compound, space group, system, functional, remark, result
gas-phase dissociative electron attachment e⁻ + TeH(NEt2) → Te(NEt2)⁻ + H, -, -, B2GP-PLYP-D3(BJ)//ωB97X-D3(BJ), not checked against measurements, thermochemical threshold Eth(0 K) 0.79 eV
otherwise H-saturated Si(001)(2×1) containing rebonded SB steps, -, "reaction Cl* + H* → HCl(g) (recombinative desorption) at two neighbouring rebonded atoms at a step's foot (Si-Cl and Si-H), 4.73 nm² cell", ωB97M-V//r2SCAN+rVV10, not checked against measurements, "net reaction energy to the desorbed, separated products 3.53 eV"
reaction Ir(hfac)(CO)2 + HCl → IrCl(CO)2 + Hhfac in the gas phase, -, "Hhfac: hexafluoroacetylacetone (enol), hfac: hexafluoroacetylacetonate", ωB97M-V//ωB97X-D3(BJ), this method missed its lab check on activation energies; the saddle lies below the separated products, activation enthalpy ΔH‡ at 298 K for the singlet pathway from isolated reactants 73.1 kJ mol⁻¹
amorphous phase of In-Ga-Zn-O with 2:3:1 cation stoichiometry, -, "In atom (neighbours O at 2.09, 2.09, 2.10, 2.12 and 2.27 Å; nearest metal Zn at 3.25 Å; 4.39 Å from the defect) at an O vacancy holding one H (charge 0; as H on metal; the missing O was bonded to 1 In, 2 Ga and 1 Zn; nearest metals Ga at 1.9 Å, Zn at 2.1 Å, Ga at 2.5 Å, In at 2.7 Å and Ga at 3.3 Å)", r²SCAN, not checked against measurements; a learned potential made the glass; it may ionize in a larger cell; this method's Ga and In couplings were 30 to 70% too small in two measured radicals; the isotropic part lacks core polarization; this form is never the stable one in HSE06, isotropic part of the ¹¹⁵In hyperfine tensor 363 MHz; smallest-magnitude eigenvalue of the In-115 hyperfine matrix 359 MHz; ¹¹⁵In hyperfine coupling tensor principal component (intermediate in magnitude) 359 MHz; principal ¹¹⁵In hyperfine coupling constant of greatest magnitude 370 MHz
α-cristobalite SiO2(101) with 4.9 single silanols per nm², -, "band of the antisymmetric Si-O stretch of O bonded to two Si (one mode per cell) at the reacting site after the step O-H* + SiMe3(NC4H8) → O-SiMe2(NC4H8)* + CH4, 1.6 nm² cell", GGA-PBEsol, such values missed their lab check in r2SCAN+rVV10; the product may have lower forms, harmonic frequency 1089 cm-1
reaction Ti(N(CH3)2)3(Cp)* → Ti(CH3NCH2)(N(CH3)2)2(Cp)* + H* on Si-terminated C54-TiSi2(111) precovered with 13.2 H per nm², -, 1.82 nm² cell, harmonic transition-state theory on optB88-vdW//rev-vdW-DF2, "the same calculation in rev-vdW-DF2 missed its lab check on clean surfaces' barriers; the layer has a lower arrangement that the search missed; the surface itself rearranges; counts from the reactant's rearranged layer; the top may be too high, as its layer is in a higher form than the reactant's; the search may have missed a lower arrangement of the layer; may include a further rebuilding of the surface; no saddle, and the path may rise further; may be too fast, as any rise to the separated fragments isn't counted", "log10 of the reactive sticking probability at 300 °C, assuming no blocking by the layer -8.1"
Cu, Fm-3m, "kink in the A step (close-packed, with a square microfacet) on the (111) surface, unreconstructed, from the vicinal (659) surface with kinks 8.8 Å apart and terraces 8.3 Å wide", RPBE on rescaled PBEsol geometries, the same calculation in r2SCAN+rVV10 missed its lab check, inverse linear density of thermal kinks estimated at 25 °C with no kink–kink interaction 14 nm
cyclo-C(CH2)CHCHCHCH–Ir adsorbed on Ir(211) with 3.7 O per nm² preadsorbed, -, 1.09 nm² cell, rev-vdW-DF2, this method missed its lab check on clean surfaces, "formation energy with Ir(s), CH4(g) and H2(g) as reference states 4.89 eV"
low-k organosilicate glass (SiCOH) with a 1:3 CH3:Si ratio (Si30C10O55H30 supercell), -, "reaction Si-O + H2S → Si-SH + H-O of one molecule with one Si-O bond, at one 1.62 Å bond picked as typical, with the attacked Si bonded to 4 O, and the leaving O to 2 Si at an angle of 137° to the bond", PBE0-D3(BJ) on r2SCAN+rVV10 geometries, the same calculation in r2SCAN+rVV10 missed its lab check on reaction energies; the glass is a bond-switching model; the attacked bond doesn't fully break, E(product) − E(empty glass) − E(free molecule) 1.42 eV
"the aqueous conversion of [Zr(C9H6NO)(OH)3(H2O)] (distorted octahedral, singlet, ligand bound by 1 phenolic O and 1 ring N) to [Zr(C9H7NO)(OH)4(H2O)] (octahedral, singlet, ligand bound by 1 phenolic O, protonated at ring N)", -, "balanced by liquid water; ligand, in any protonation state: 8-hydroxyquinolinate", LC-ωPBE-D3(BJ)/SMD//B3LYP-D4 with no outer waters, not checked against measurements, ΔG° at 25 °C 32.0 kJ mol⁻¹
a-InGaO (In:Ga = 3:1), -, "O atom (bonded to 3 In and 1 Ga; to 2 In and 1 Ga without the defect; 3.43 Å from the defect) at interstitial H (charge -1; as a hydroxyl; nearest metals In at 2.6 Å, In at 2.6 Å, In at 3.0 Å, In at 3.0 Å and Ga at 3.2 Å)", HSE06 on r2SCAN geometries, "such values missed their lab check; a learned potential made the glass; it may ionize in a larger cell; metals trap two of the electrons, and in HSE06 such forms are almost never as stable as charge +1; includes a lasting rearrangement of the glass", NQCC C_Q for ¹⁷O -2.58 MHz
gaseous Zr(vinyl)4, -, name: tetravinylzirconium, G0W0@ωB97X-D3(BJ)//ωB97X-D3(BJ), not checked against measurements, "electron binding energy of occupied level 1, numbered downward from the highest with degenerate levels taken together 9.2 eV; electron binding energy of occupied level 2, numbered downward from the highest with degenerate levels taken together 9.5 eV; electron binding energy of occupied level 3, numbered downward from the highest with degenerate levels taken together 9.9 eV; electron binding energy of occupied level 4, numbered downward from the highest with degenerate levels taken together 10.4 eV; electron binding energy of occupied level 5, numbered downward from the highest with degenerate levels taken together 10.7 eV; electron binding energy of occupied level 6, numbered downward from the highest with degenerate levels taken together 13.6 eV"
GeSe2 in non-crystalline form, -, "reaction Se-Se + H2 → Se-H + H-Se of one molecule with one Se-Se bond, at the bond with the lowest transition state found", PBE0-D3(BJ) on r2SCAN+rVV10 geometries, "barely checked against measurements; a learned potential made the glass; probably about 0.2 eV too low, to judge by coupled cluster on molecules; a higher saddle may lie on the way", E_act with respect to the molecule's most favorable state next to the bond 1.26 eV
amorphous In-Ga-Zn oxide (In:Ga:Zn = 10:1:1), -, "Zn atom (neighbours O at 2.02, 2.05, 2.07, 2.11 and 2.42 Å; H at 1.85 Å; nearest metal Ga at 2.82 Å; 1.85 Å from the defect) at interstitial H (charge -1; as H on metal; nearest metals Zn at 1.9 Å, Ga at 2.0 Å, In at 2.1 Å, In at 3.1 Å and In at 3.1 Å)", r²SCAN, such values missed their lab check; a learned potential made the glass; usually not the lowest form at this charge, ⁶⁷Zn NQCC (C_Q) 17.2 MHz; EFG asymmetry parameter η 0.68
ordered In0.25Al0.75As, #215, "Pd dopant on an Al site (Pd_Al), an ordered alloy", G0W0 from r2SCAN + r2SCAN relaxation energies, less sure for a partly filled d or f shell; may be too deep; not converged with the cell's size; not checked against measurements, donor level (+1/0) above Ev 0.55 eV
o-HfO2, #29, "vacancy–Sc complex (v_O–Sc_Hf), in its lowest form at each charge", DD-r2SCAN, the supercell may bias an open shell's anisotropy; not checked against measurements, lowest eigenvalue of the elastic dipole tensor in charge state 0 (positive for lattice expansion) -3.6 eV; median of the three elastic dipole tensor eigenvalues for the defect with charge 0 (positive when the crystal tends to expand) -0.7 eV; largest eigenvalue of the defect force-dipole tensor at charge 0 (positive when the defect expands the lattice) 1.6 eV
reaction MoCp2Cl2* → MoCpCl2* + (Cp)* on Mo(110) precovered with 1.7 (Cp) per nm², -, 1.75 nm² cell, rev-vdW-DF2, "this method missed its lab check on clean surfaces' barriers; an adsorbed state may be short-lived; the path may rise further; only an estimate, as no saddle converged", "ETS − EIS, with the adsorbed reactant as initial state 0.49 eV"
one In adatom at the triangular-microfaceted B step of the Ru(0001) surface, -, -, transition-state theory on PBEsol, the same calculation in r2SCAN+rVV10 missed its lab check on barriers, periphery-diffusion hopping rate per path along the foot of the step at 25 °C 5.1e+06 s⁻¹; periphery-diffusion hopping rate per path along the foot of the step at 100 °C 6.6e+07 s⁻¹; periphery-diffusion hopping rate per path along the foot of the step at 250 °C 1.2e+09 s⁻¹; periphery-diffusion hopping rate per path along the foot of the step at 400 °C 6.1e+09 s⁻¹
ZnTe, -, "F dopant on a Te site (F_Te), charge +1, F relaxed off the site, no free-carrier scattering, 1e20 defects/cm³", PBEsol (partly with r2SCAN force constants) + T-matrix and Boltzmann transport, the same calculation in r2SCAN missed its lab check on dopants that give free carriers; the defect's scattering is probably a little low, κph at room temperature for a 20 nm phonon-boundary scattering length 1.99 W m⁻¹ K⁻¹; κph at room temperature for a 100 nm phonon-boundary scattering length 3.25 W m⁻¹ K⁻¹; κph at room temperature for a 1000 nm phonon-boundary scattering length 5.08 W m⁻¹ K⁻¹
V_O–2H complex near the a-SiO2/β-Ga2O3(-201) interface, -, 1.0 Å into the β-Ga2O3 from interface 1, r²SCAN, one site in one model; includes a wider rearrangement of the stack; its depth differs with its charge; the same calculation in HSE06 missed its lab check, (+2/0) defect level above EV of β-Ga2O3 2.50 eV
amorphous phase of In-Ga-Zn-O with 3:2:1 cation stoichiometry, -, "Ga atom (bonded to 4 O; 3.15 Å from the defect) at interstitial H (charge -1; as H on metal; nearest metals Zn at 1.7 Å, Zn at 1.8 Å, Ga at 3.1 Å, Zn at 3.1 Å and Ga at 3.2 Å)", r²SCAN, "not checked against measurements; a learned potential made the glass; usually not the lowest form at this charge; without the cell's charged background, about 0.2 eV higher per unit of positive charge; with the core hole its sign may differ", "initial-state ΔBE(Ga 1s) vs. the Ga mean in the defect-free film 0.37 eV; ΔEB(Ga 1s, initial state) with respect to the same site in the defect-free cell -0.08 eV"
ZnSe (F-43m) with Cl on 6.25% of the Se sites (1.4×10²¹ cm⁻³), -, "periodic array of neutral dopants, at the undoped r2SCAN lattice, no spin-orbit coupling", r²SCAN, not checked against measurements; the sampled k-points may miss some valleys, penetration of the Fermi level into the conduction band of the impurity-free host with as many electrons in a uniform positive background 1.354 eV
Hf(NH3)F3* → Hf(NH3)F2* + F* on Hf/N-terminated HfN(100), -, -, rev-vdW-DF2, this method missed its lab check, "ETS − EIS, with the adsorbed reactant as initial state 0.71 eV"
"initially bare amorphous InGaZnO4, then modified (O replaced by 2 F: 7.7 per nm²)", -, "recoil ejection of ZnF from the surface, kick along the outward normal to the group ZnF as a whole with ligands that it shared with its neighbours, which has 1 Zn-O, 3 Zn-F and 1 F-Ga bonds to the surface and whose Zn lies 1.01 Å below the highest atom, 1.16 nm² cell at 0 K, one trajectory after a recoil of 7.113 eV, the departing fragment being the kicked atoms with any ligands that hung on them, less any that have broken away", r2SCAN molecular dynamics, "may be off, as the trajectory didn't conserve energy well; a learned potential made the glass", surface-ward force on the departing fragment at 147.83 fs 0.60 eV/Å; surface-ward force on the departing fragment at 188.89 fs -0.03 eV/Å; surface-ward force on the departing fragment at 227.89 fs -0.44 eV/Å